Li5AsO [Ama2] | HSE06 hybrid DFT | computed minimum vertical gap between the valence and conduction bands 2.28 eV | computed band gap including spin-orbit coupling 2.24 eV
ZrMgY2Se6 [Fdd2], ISPIN = 1 | r2SCAN+rVV10 | computed minimum vertical gap between the valence and conduction bands 1.17 eV
V2PdMgO6 [C2/c] | r2SCAN+U | computed minimum vertical gap between the valence and conduction bands 0.45 eV
Zn2SiO4 [Pnma] | HSE06 hybrid DFT | computed minimum vertical gap between the valence and conduction bands 4.68 eV [expt.: Zn2SiO4 (willemite, R-3): band gap 5.4 eV]
Mo2TiTe4 [P-1] | r2SCAN+rVV10 | computed minimum vertical gap between the valence and conduction bands 0.20 eV
Li6O4 [C2/m] | r2SCAN meta-GGA | computed minimum vertical gap between the valence and conduction bands 3.63 eV
Sc3FeNa2O7 [P63/mmc] | r2SCAN+U | computed minimum vertical gap between the valence and conduction bands 2.31 eV
RuBa3O5 [Pnma] | r2SCAN meta-GGA | computed minimum vertical gap between the valence and conduction bands 1.01 eV
Mn4O5(OH)3 [Cm] | r2SCANh | computed minimum vertical gap between the valence and conduction bands 2.01 eV | density 4.57 g/cm³ | E_hull (compound itself excluded from the hull) 27 meV per atom
Al3GaCu2P2Se4 [C2] | HSE06 hybrid DFT | computed minimum vertical gap between the valence and conduction bands 1.88 eV
ZrN2O5 [P-1] | r2SCAN+rVV10 | computed minimum vertical gap between the valence and conduction bands 0.90 eV
AlMn2AgTe4 [C2] | HSE06 hybrid DFT | computed minimum vertical gap between the valence and conduction bands 1.82 eV | computed band gap including spin-orbit coupling 1.60 eV
NiAl2O5 [C2/m] | r2SCAN+U | computed minimum vertical gap between the valence and conduction bands 2.04 eV
YScO4 [C2/m], ISPIN = 1 | r2SCAN meta-GGA | computed minimum vertical gap between the valence and conduction bands 4.05 eV
Al3BiO6 [P-1] | r2SCAN+rVV10 | computed minimum vertical gap between the valence and conduction bands 3.90 eV
CsNiO2 [I-42d] | r2SCAN meta-GGA | computed minimum vertical gap between the valence and conduction bands 1.17 eV
FeOCl-type ZrNBr | HSE06 hybrid DFT | computed minimum vertical gap between the valence and conduction bands 2.88 eV
Y3TmSe3S3 [I213] | HSE06 hybrid DFT (remark: 4f levels left out) | computed minimum vertical gap between the valence and conduction bands 2.82 eV
MoO2 [Fm-3m] | r2SCAN+U | computed minimum vertical gap between the valence and conduction bands 3.31 eV
WInN3 [Cmme] | r2SCANh | computed minimum vertical gap between the valence and conduction bands 1.96 eV | density 5.83 g/cm³ | E_hull (compound itself excluded from the hull) 150 meV per atom
VRuO5 [P-1] | r2SCAN+rVV10 | computed minimum vertical gap between the valence and conduction bands 0.43 eV
LiTi2O4 [Imma] | r2SCAN+U | computed minimum vertical gap between the valence and conduction bands 0.52 eV
eitelite Na2MgC2O6 | HSE06 hybrid DFT | computed minimum vertical gap between the valence and conduction bands 6.71 eV | density 2.73 g/cm³ | E_hull (compound itself excluded from the hull) -10 meV per atom [expt.: density 2.729 g/cm³ (288 K)]
Bi2TeO6 [Cmce] | HSE06 hybrid DFT | computed minimum vertical gap between the valence and conduction bands 2.86 eV
BeLiNaS2 [P3m1] | HSE06 hybrid DFT | computed minimum vertical gap between the valence and conduction bands 4.23 eV
PdPS [Pbcn] | HSE06 hybrid DFT | computed minimum vertical gap between the valence and conduction bands 1.97 eV [expt.: band gap 1.4 eV (single crystal, 300 to 450 K, thermal gap, twice the activation energy, resistivity vs temperature)]
RuNpMgO6 [Pmmm] | r2SCAN meta-GGA | computed minimum vertical gap between the valence and conduction bands 1.02 eV
double perovskite CuCs2SbCl6 | HSEsol | computed minimum vertical gap between the valence and conduction bands 2.88 eV | computed band gap including spin-orbit coupling 1.63 eV | density 4.03 g/cm³ | E_hull (compound itself excluded from the hull) 26 meV per atom [expt.: CuCs2SbCl6 (double perovskite, Fm-3m): optical gap 1.5 eV (film, 298 K, direct, UV-Vis Tauc plot)]
CrOF [Pmn21] | r2SCAN+U | computed minimum vertical gap between the valence and conduction bands 2.41 eV
AlCu5O4 [C2] | r2SCAN meta-GGA | computed minimum vertical gap between the valence and conduction bands 1.20 eV
NiMgLaN3 [P21/m] | r2SCAN meta-GGA | computed minimum vertical gap between the valence and conduction bands 0.41 eV
BPO4 [C2221] | r2SCAN0 | computed minimum vertical gap between the valence and conduction bands 10.30 eV | density 2.89 g/cm³ | E_hull (compound itself excluded from the hull) 16 meV per atom [expt.: BPO4 (tetragonal, I-4): density 2.807 g/cm³ (X-ray density, hydrothermally grown)]